{"formula": "ScSn2", "sg": "Fd-3m", "xc": "LAK", "DOS within ~0.2 eV of E_F [states/eV per atom]": 1.122}
{"formula": "dimolybdenum nitride", "sg": "R-3m", "case": "sheared by +1.12% between the [0001] and [1-100] axes", "xc": "DFT-PBE", "DOS within ~0.2 eV of E_F [states/eV per atom]": 0.558, "mean Fermi velocity ⟨v_F⟩ [10⁵ m/s]": 4.205}
{"formula": "Ti3NiSi4", "sg": "Pmm2", "xc": "DFT (LDA)", "DOS within ~0.2 eV of E_F [states/eV per atom]": 0.567}
{"formula": "CdSiSbCl", "sg": "P3m1", "xc": "rev-vdW-DF2", "DOS within ~0.2 eV of E_F [states/eV per atom]": 0.516}
{"formula": "PtCoO2 delafossite", "xc": "DFT-PBEsol", "remark": "doubtful", "DOS within ~0.2 eV of E_F [states/eV per atom]": 0.193, "mean Fermi velocity ⟨v_F⟩ [10⁵ m/s]": 5.873, "unscreened plasma frequency along c [eV]": 0.225, "ρ × λ parallel to the c axis [10⁻¹⁶ Ω m²]": 5406}
{"formula": "fcc nickel", "xc": "DFT-r2SCAN", "DOS within ~0.2 eV of E_F [states/eV per atom]": 1.220, "mean Fermi velocity ⟨v_F⟩ [10⁵ m/s]": 3.585, "spin polarization ratio near the Fermi energy [%]": -76.80, "maximum local spin moment [μB]": 0.820, "experiment": "ordered moment = 0.6 μB (fcc, for Ni, 0 K, neutron diffraction)"}
{"formula": "Li3Hg", "sg": "Fm-3m", "case": "-0.8% isotropic strain within the (110) plane", "xc": "revPBE+D3(BJ)", "DOS within ~0.2 eV of E_F [states/eV per atom]": 0.407, "mean Fermi velocity ⟨v_F⟩ [10⁵ m/s]": 8.034}
{"formula": "WTiSSe3", "sg": "P3m1", "case": "-3% biaxial strain in the (0001) plane", "xc": "PBE+D3(BJ)", "DOS within ~0.2 eV of E_F [states/eV per atom]": 0.274, "energy difference ΔE with respect to the unstrained lattice [meV atom⁻¹]": 23.20, "mean biaxial stress (tension positive) [GPa]": -6.027}